1. 2H-MoTe2, interstitial W: r2SCAN+rVV10 net atomic charge of W from Bader analysis, defect charge state +2 0.61 e, net atomic charge of W from Bader analysis, defect charge state +1 0.62 e, net atomic charge of W from Bader analysis, defect charge state -1 0.58 e